DFT results

When an added Sc atom in ScAl in #221 (occupying an Al site after displacing its Al atom) is calculated with RPBE + defect scattering theory (remark: not checked against measurements; may not be converged with the cell's size; less reliable, as a host atom has left its site; may depend on the cell's size; it's magnetic in only some functionals), the dilute-limit defect resistivity per at.% is 44.7 μΩ cm per at.%. When osmium substituting for gallium (OsGa) in ZB gallium monoarsenide (μ_tot(q = 0) = 1 μB, μ_tot(q = -1) = 2 μB) is calculated with DFT (r2SCAN) (remark: the spin is unsure; one charge would lose its carrier to a band; such energies were too low in their lab check), the vertical emission energy for radiative hole capture at charge state -1 is 0.93 eV. We ran r2SCAN ΔSCF on r2SCAN+rVV10 geometries on an N atom (in C8H21N2Sn; bonded to 2 C and Sn; accepting an H bond from O; one of 2 alike) of the adsorbed product of the step O-H* + Sn(tBu)(NMe2)3 → O-Sn(tBu)(NMe2)2* + HNMe2 on SiO2(101) (α-cristobalite, single SiOH: 4.9 nm⁻²) (adsorbate coverage of 0.61 per nm²) (remark: not checked against measurements; the product may have lower forms) and found that its core-level N 1s binding-energy shift (relative to N bonded to 2 C and Sn in gaseous Sn(tBu)(NMe2)3) is 0.95 eV, its initial-state part of the N 1s shift (relative to N bonded to 2 C and Sn in gaseous Sn(tBu)(NMe2)3) is 1.70 eV and its final-state (screening) part of the N 1s shift (relative to N bonded to 2 C and Sn in gaseous Sn(tBu)(NMe2)3) is -0.75 eV. When an O atom (bonded to 1 In and 3 Ga; to 3 Ga without the defect; 3.34 Å from the defect) at an O vacancy with one H 3.3 Å away (charge -1; as H on metal; the missing O was bonded to 1 In and 2 Ga; the metals nearest to the vacant site are In at 1.5 Å, Ga at 1.7 Å, Ga at 2.7 Å, Ga at 3.5 Å and In at 3.7 Å) in amorphous indium gallium oxide with an atomic In:Ga ratio of 1:1 is calculated with DFT (r2SCAN) (remark: not checked against measurements; a learned potential made the glass; metals trap two of the electrons, and in HSE06 such forms are almost never as stable as charge +1; without the cell's charged background, about 0.2 eV higher per unit of positive charge; with the core hole its sign may differ), the ΔEB(O 1s, initial state) with respect to the pristine-film O average is -0.13 eV and the initial-state chemical shift of the O 1s XPS binding energy from the same atom's defect-free value is -0.50 eV. When the reaction Hf(CH3)2Cp2* → Hf(CH3)2(Cp)* + (Cp)* on Hf/N-terminated HfN(100) is calculated with rev-vdW-DF2 (remark: this method missed its lab check; an adsorbed state has a lower form, perhaps behind a barrier; the saddle is mainly another motion than the bond's breaking), the intrinsic activation energy of the surface step, from the adsorbed reactant is 0.99 eV. When the reaction 9/4 Pt(s) + O3(g) → 3/4 Pt3O4(s) is calculated with optB88-vdW//rev-vdW-DF2 (remark: not checked against measurements), the ΔEel for the reaction is -4.56 eV, the ΔG_rxn (200 °C, each gas at 1 bar) is -3.50 eV, the ΔG_rxn (300 °C, each gas at 1 bar) is -3.29 eV and the ΔG_rxn (400 °C, each gas at 1 bar) is -3.09 eV. When lithium diffusing interstitially in Ni2Si (dinickel silicide) in #62 (c > a > b) is calculated with RPBE on r2SCAN geometries (remark: not checked against measurements), the energy barrier for migration parallel to [010] is 0.57 eV, the migration energy in the (100) plane is 0.81 eV, the migration energy for three-dimensional diffusion is 1.02 eV and the formation energy of the highest transition state for Li migration, referenced to bulk Li is 3.07 eV. When the etch step (*Br)(*SH)2ZnBr → the surface without it + ZnBr2(g) (ZnBr2 leaving; once the site has reacted with 2 HBr) on bare ZnS(110) (zinc-blende phase) (A = 1.22 nm² per surface cell) is calculated with rev-vdW-DF2//r2SCAN+rVV10 (remark: not checked against measurements), the overall reaction energy to the desorbed products is 0.98 eV. When the fcc Cu Σ13 (431)[-111] symmetric tilt GB with Ag at the boundary (dopant on Cu site, 3.07 dopant atoms/nm²) is calculated with PBEsol + Landauer transport (remark: the same calculation in r2SCAN missed its lab check on pure metals' clean boundaries; may not be converged), the increase in resistance-area product over the clean boundary is 0.027 fΩ m², the areal resistance is 0.168 fΩ m², the 1 − T̄ (T̄ = mean electron transmission probability) is 16.3 % and the Landauer conductance per unit area is 0.9697 ×10¹⁵ S/m². We ran DFT (r2SCAN) on decohesion between adjacent (001) planes in Bi2O2Se (bismuth oxyselenide) in #139 (anti-ThCr2Si2-type structure) (remark: this method missed its lab check; the clean faces are a reconstruction, which may need heat to form; may depend on the slab's thickness; leaves out plastic flow and lattice trapping) and found that its minimum Griffith mode-I fracture toughness over crack-front directions is 0.236 MPa m^0.5 and its Griffith K_Ic for the toughest crack-front direction is 0.238 MPa m^0.5. We ran harmonic transition-state theory on RPBE//rev-vdW-DF2 on AlClI3* → AlClI2* + I* on the Al-terminated NiAl(100) surface (remark: an adsorbate has partly split) and found that its log10 of the forward rate coefficient in s⁻¹ at 200 °C is 12.0, its log10 of the forward rate coefficient in s⁻¹ at 300 °C is 12.1 and its log10 of the forward rate coefficient in s⁻¹ at 400 °C is 12.1. We ran rev-vdW-DF2//r2SCAN+rVV10 on the etch step (*Si)3Si(OH) + HF(g) + H2O(g) → (*Si)2SiF(OH) + *SiH + H2O(g) (HF breaking the Si-Si back bond, with H2O as the proton's relay) on OH-terminated Si(111) (one OH per top-layer Si) (1.15 nm² slab model) (remark: r2SCAN+rVV10 missed its lab check on barriers; a higher saddle may lie on the way) and found that its energy barrier from the adsorbed reactants to the transition state is 1.91 eV, its E(TS) − E(separated reactants) is 0.20 eV and its reverse barrier height measured from the adsorbed product state is 1.44 eV. When the lithium interstitial (Li(i)) in rhombohedral diantimony tritelluride in #166 (optimal growth conditions for doping, Li at -1.66 eV on a chemical-potential scale where the pure element is 0) is calculated with r2SCAN+rVV10 with HSE06 band edges (remark: an unsure finite-size correction; a lower state may be missing; not checked against measurements), the formation energy at the VBM for charge state +1 is 0.34 eV and the formation energy (EF = Eg/2) is 0.55 eV. When the reaction AlH(CH3)2Cl* + Cu* → AlH(CH3)Cl* + Cu(CH3)* on Al/Cu-terminated θ-CuAl2(101) is calculated with harmonic transition-state theory on r2SCAN+rVV10//rev-vdW-DF2 (remark: the same calculation in rev-vdW-DF2 missed its lab check on barriers; a bond is so stretched that an adsorbate may be little more than its pieces; the saddle is only one stage's, and another may be higher; the barrier may be far too high, as the path may not begin at the reactant's lowest pose; DFT didn't follow the whole path), the 200 °C forward rate constant per site at unit coverages, log10(k/s⁻¹) is 0.1, the 300 °C forward rate constant per site at unit coverages, log10(k/s⁻¹) is 2.2 and the 400 °C forward rate constant per site at unit coverages, log10(k/s⁻¹) is 3.7. When Al on Sr's site in Aurivillius-phase SrBi2Ta2O9 in Cmc21 is calculated with hybrid DFT (HSE06) (remark: a further charge may be stable; this method missed its lab check), the maximum stable charge state is 1 e and the lowest stable defect charge state is 0.00 e. When the reaction O-H* + Si2Cl6 → O-Si(SiCl3)Cl2* + HCl (first ligand exchange; SiCl3 = trichlorosilyl) on hydroxylated anatase TiO2(001), OH_t density = 4.7 nm⁻² (t = terminal) (lateral cell area of 1.28 nm²) is calculated with transition-state theory on ωB97M-V//r2SCAN+rVV10 (remark: r2SCAN+rVV10 missed its lab check on barriers; other bonds change too; the saddle may be that of another motion), the common logarithm of the barrier-crossing frequency per free site, in s⁻¹, from the gas at 1 Torr and 100 °C is 1.3, the common logarithm of the barrier-crossing frequency per free site, in s⁻¹, from the gas at 1 Torr and 200 °C is 1.0, the common logarithm of the barrier-crossing frequency per free site, in s⁻¹, from the gas at 1 Torr and 300 °C is 0.8, the common logarithm of the barrier-crossing frequency per free site, in s⁻¹, from the gas at 1 Torr and 400 °C is 0.6, the log10 of the rate constant in s⁻¹ from an intermediate at 100 °C is 6.1 and the log10 of the rate constant in s⁻¹ from an intermediate at 200 °C is 7.6.